O$_{5}$TiW [Amm2, No. 38], +2.4% biaxial strain in the (001) plane by GGA-PBE → ΔE vs. the undeformed cell 21.94 meV per atom, mean in-plane stress (negative in compression) 10.83 GPa
tetragonal Cl$_{6}$K$_{2}$Sn, -3% uniaxial strain along [001] by r²SCAN → ΔE vs. the undeformed cell 1.249 meV per atom, longitudinal stress in uniaxial tension (+) or compression (−) -0.402 GPa
GaInS$_{2}$ [P$\bar{6}$m2, No. 187], +1.5% biaxial strain in the (0001) plane by MACE-MPA-0+D3(BJ) (machine-learned potential) → ΔE vs. the undeformed cell 3.603 meV per atom, mean in-plane stress (negative in compression) 1.524 GPa
B$_{6}$N$_{5}$P [Cm, No. 8], +2% biaxial strain in the (010) plane by GFN1-xTB (tight binding) → ΔE vs. the undeformed cell 13.53 meV per atom, mean in-plane stress (negative in compression) 15.19 GPa
Ag$_{3}$CuIn$_{8}$ [C222, No. 21], -2.4% uniaxial strain along [100] by GGA-PBE (remark: doubtful) → ΔE vs. the undeformed cell 1.211 meV per atom
zinc-blende InP [F$\bar{4}$3m, No. 216], -0.5% uniaxial strain along [110] by GGA-PBEsol → ΔE vs. the undeformed cell 0.181 meV per atom, longitudinal stress in uniaxial tension (+) or compression (−) -0.441 GPa
Mo$_{3}$N$_{4}$Ta$_{3}$ [P4mm, No. 99], +1% uniaxial strain along [110] by SevenNet-0 (machine-learned potential) → ΔE vs. the undeformed cell 1.285 meV per atom, longitudinal stress in uniaxial tension (+) or compression (−) 3.465 GPa
MoS$_{4}$Se$_{2}$W$_{2}$, isolated sheet, -1.5% biaxial strain in its plane by GGA-PBEsol → ΔE vs. the undeformed cell 7.570 meV per atom, average in-plane stress (tensile positive) -2.701 N/m
TiTaW2Mo4 [P4/mmm], +2.25% biaxial strain in the (001) plane by PET-OMAD-S (machine-learned potential) → ΔE vs. the undeformed cell 18.81 meV per atom, mean in-plane stress (negative in compression) 8.489 GPa
Na$_{2}$O$_{4}$S-V, +2% uniaxial strain along [100] by DFT-LDA → ΔE vs. the undeformed cell 1.051 meV per atom, longitudinal stress in uniaxial tension (+) or compression (−) 1.538 GPa
F$_{3}$I [Cmc2$_{1}$, No. 36], +3% shear strain between [001] and [010] by PET-OMat-S+D3(BJ) (machine-learned potential) → ΔE vs. the undeformed cell 0.446 meV per atom, τ$_{shear}$ 0.253 GPa
Fe2Co3Ni3 [Pmmm], -2.4% uniaxial strain along [100] by PET-OMat-S (machine-learned potential) → ΔE vs. the undeformed cell 2.213 meV per atom, longitudinal stress in uniaxial tension (+) or compression (−) -2.649 GPa
GeSi$_{2}$Sn [P$\bar{4}$m2, No. 115], +2.4% biaxial strain in the (001) plane, other dimensions held by GGA-PBE → ΔE vs. the undeformed cell 12.18 meV per atom, mean in-plane stress (negative in compression) 3.031 GPa
Al$_{5}$InN$_{5}$Sb [P3m1, No. 156], -2% biaxial strain in the (0001) plane by GGA-PBEsol (remark: doubtful) → ΔE vs. the undeformed cell 10.97 meV per atom
Li2GaAlO4 [C2/m], +1% biaxial strain in the (001) plane by PBE+D3 → ΔE vs. the undeformed cell 1.391 meV per atom, mean in-plane stress (negative in compression) 2.549 GPa
wurtzite MgO [P6$_{3}$mc, No. 186], +1.5% biaxial strain in the (11-20) plane by rigid-ion Morse (force field) → ΔE vs. the undeformed cell 1.945 meV per atom, mean in-plane stress (negative in compression) 1.816 GPa
BaO$_{6}$SrTiZr [Pmm2, No. 25], +1.5% uniaxial strain along [001] by MACE-MPA-0 (machine-learned potential) → ΔE vs. the undeformed cell 1.096 meV per atom, longitudinal stress in uniaxial tension (+) or compression (−) 1.562 GPa
MgNiTi2O6 [R3], +2% biaxial strain in the (0001) plane by rigid-ion Morse (force field) → ΔE vs. the undeformed cell 10.38 meV per atom, mean in-plane stress (negative in compression) 7.724 GPa
CuLaO$_{4}$Sr [Cmmm, No. 65], -2.4% biaxial strain in the (001) plane by PET-OMAD-S (machine-learned potential) → ΔE vs. the undeformed cell 9.951 meV per atom, mean in-plane stress (negative in compression) -5.140 GPa
HfSSe [P3m1, No. 156], +2% uniaxial strain along [11-20] by rVV10 → ΔE vs. the undeformed cell 3.337 meV per atom, longitudinal stress in uniaxial tension (+) or compression (−) 2.212 GPa
AlInGa2O6 [P-3m1], +1.5% biaxial strain in the (10-10) plane by r²SCAN (remark: doubtful: it includes the strain energy of another functional's geometry) → ΔE vs. the undeformed cell 8.252 meV per atom
Sb$_{4}$Se$_{3}$Te$_{3}$ [Cm, No. 8], -1.5% biaxial strain in the (001) plane by DFT-LDA → ΔE vs. the undeformed cell 2.858 meV per atom, mean in-plane stress (negative in compression) -1.059 GPa
PbSnO3 [Amm2], +0.75% biaxial strain in the (010) plane by PET-MAD-S 1.6 (machine-learned potential) → ΔE vs. the undeformed cell 1.279 meV per atom, mean in-plane stress (negative in compression) 1.900 GPa
Mo$_{2}$Si$_{6}$W [C222, No. 21], -4.5% uniaxial strain along [010], other dimensions held by GGA-PBEsol → ΔE vs. the undeformed cell 43.44 meV per atom, longitudinal stress in uniaxial tension (+) or compression (−) -24.82 GPa